Simulation summary

With PBEsol, we obtain for Hf3Cu (P4/mmm, No. 123) a C13 of 102.3 GPa, a C33 of 167.6 GPa, a C44 of 66.07 GPa, an isotropic Poisson ratio (VRH) of 0.310, a v_L (polycrystal) of 3.855 km/s and a polycrystalline transverse sound velocity of 2.021 km/s.

With r2SCAN+D3(BJ), we obtain for Te_Br in ordered YOBr0.5I0.5 (P4mm, No. 99) (substitution level 1/4) a total spin moment per cell of 1 μB.

Calculations on the (0001) MoZn3 surface (P63/mmc, No. 194) (15.5 Å slab) with r2SCAN yield an average nearest-neighbor distance of 2.654 angstrom, a slab thickness between the outermost nuclei of 13.55 angstrom and a minimum distance between any two atoms of 2.598 angstrom.

With SG4, we obtain for the (100) Rb2AgBiCl6 surface (I4/m, No. 87) (14.6 Å slab) (remark: doubtful: it includes the strain energy of another functional's geometry) a surface energy σ of 0.15 J m⁻².

Calculations on Ba3SrTa2O9 (P-3m1, No. 164) with SevenNet-l3i5 (machine-learned potential) yield an E_form of -2.98 eV atom⁻¹.

In experiments on CdO (Fm-3m), the mean surface energy is 0.5 J/m² (rough surface enthalpy from heat of dissolution of powder, heat of solution calorimetry). With HSE06, we obtain for the (111) CdO surface (Pm-3n, No. 223) (3.6 Å slab) a surface energy σ of 0.54 J m⁻².

Calculations on a (10-10)-oriented film of Y3PdAl3Si2 (thickness: approx. 12 Å, indexing: ordered cell, substitution: Lu for outermost Y) with r2SCAN yield a density of states N(E) averaged over approximately E_F ± 0.2 eV of 0.262 states/eV per atom.

Calculations on Nb_Ta (8-fold site) in TaMo (I4/mmm, No. 139) (substitution level 1/16) with HSE12s yield a density of states N(E) averaged over approximately E_F ± 0.4 eV of 0.560 states/eV per atom.

Calculations on the (11-20) surface of Ti4NiGaN2 (P-6m2) (7.4 Å film) with PBEsol yield a density of states N(E) averaged over approximately E_F ± 0.2 eV of 0.700 states/eV per atom.

Calculations on the (001) UPb2TeO8 surface (P21/c, No. 14) (11.9 Å slab) with HSE06 yield an average nearest-neighbor distance of 1.957 angstrom, a slab thickness between the outermost nuclei of 11.52 angstrom and a minimum distance between any two atoms of 1.791 angstrom.

With PBEsol, we obtain for BaSrSi4 (P2/m) a density of states N(E) averaged over approximately E_F ± 0.4 eV of 0.286 states/eV per atom, a Hill-averaged shear modulus G_H of 38.74 GPa, a VRH-averaged elastic modulus E of 94.94 GPa, a formation energy referenced to the P-3m1 phases of BaSi2 and SrSi2 of 3.438 meV per atom, an isotropic Poisson ratio (VRH) of 0.225 and a v_L (polycrystal) of 5.268 km/s.

Calculations on Zr3Mn2Au (P4/mmm, No. 123) with SevenNet-l3i5 (machine-learned potential) yield a C44 of 8.28 GPa and an isotropic Poisson ratio (VRH) of 0.436.

With PBEsol, we obtain for Va_Au^{×} (site 1 of 7) in Au14CuGe (Amm2, No. 38) (cell size N_atoms = 32) a density of states N(E) averaged over approximately E_F ± 0.4 eV of 0.336 states/eV per atom.

Calculations on Va_Sc^{×} in LaScNi2Ga2 (P-3m1, No. 164) (24-atom cell, μ_i = μ_i(pure element)) with r2SCAN yield an E_f of 2.87 eV.

With PBEsol, we obtain for SrPbH6 (R-3, No. 148) (remark: doubtful: two programs disagree under PBEsol) an Im(ñ) at 589 nm of 1.496.

Calculations on a (100) film of BaAl2S4 (about 8 Å thick (on the ordered crystal's own axes)) with optB88-vdW yield an ionization potential (IP) of 6.49 eV.

Calculations on Pd8Te7Cl (Pmm2, No. 25) (dopant pair: middle) with LDA (remark: doubtful: it includes the strain energy of another functional's geometry) yield a binding energy E_b of the defect pair (negative for attraction) of 0.158 eV.

With PBEsol, we obtain for Pt_Ni in Li2NiCuO4 (P2/m, No. 10) (substitution level 1/4) a substitutional energy of 0.75 eV.

With r2SCAN+SOC, we obtain for the (10-10) Y6GaAs2 surface (P-62m, No. 189) (13.6 Å slab) an electron work function of 2.95 eV.

Calculations on In substituting for Pd in CaPdRuGe2 (I-4m2) (1 in 5) with HSE06 yield a substitutional energy of 2.79 eV.

Calculations on WPt2 (C2/m, No. 12) with EAM (force field) yield an atomic volume of 16.1 Å³ per atom.

Calculations on S_O in dreyerite (BiVO4) (substitution level 1/24) with HSE06 yield a c of 6.474 angstrom, a mean dopant–nearest-neighbour distance of 2.129 angstrom and a relative change in volume per atom of 6.809 %.

Calculations on SrMgIrO6 (P312) with rMS-RPBEl (remark: doubtful: it includes the strain energy of another functional's geometry) yield an E_form of -1.32 eV atom⁻¹.

Calculations on Pb substituting for Si in FeSi (Pm-3m) (1 in 16) with r2SCAN yield a substitutional energy of 5.59 eV.

Calculations on Y2CSe (R-3m, No. 166) with WC yield a density of states N(E) averaged over approximately E_F ± 0.4 eV of 0.128 states/eV per atom.

Calculations on HfTi2Se (Cmcm, No. 63) with MACE-MPA-0 (machine-learned potential) yield an E_form of -0.62 eV atom⁻¹.

With PBEsol, we obtain for a neutral He interstitial in NaAuSe2 (P21/c) (32-atom cell, from the pure elements) an E_f of 0.73 eV.

With rVV10, we obtain for a sheet of IrNiSe4 (C2/m) (3 layers) a cleavage energy of 0.79 J m⁻².

With r2SCAN, we obtain for B_Be in BeCN2 (I-42d, No. 122) (substitution level 1/12) a substitutional energy of 4.00 eV.

Calculations on W_Zr (next to 4 Co and 3 Ni) in Zr4CoNi3 (Pmm2, No. 25) (substitution level 1/16) with HSE06 (remark: doubtful: it includes the strain energy of another functional's geometry) yield a substitutional energy of 1.36 eV.

With MACE-MPA-0 (machine-learned potential), we obtain for La2FeGe4 (Amm2) a Hill-averaged shear modulus G_H of 39.90 GPa, a VRH-averaged elastic modulus E of 100.1 GPa, an isotropic Poisson ratio (VRH) of 0.254, a v_L (polycrystal) of 4.252 km/s, a polycrystalline transverse sound velocity of 2.441 km/s and a θ_D from elastic constants of 287.6 K.

Calculations on In_Sn in SnTe3 (P4/mmm, No. 123) (substitution level 1/8) with WC yield a density of states N(E) averaged over approximately E_F ± 0.4 eV of 0.501 states/eV per atom.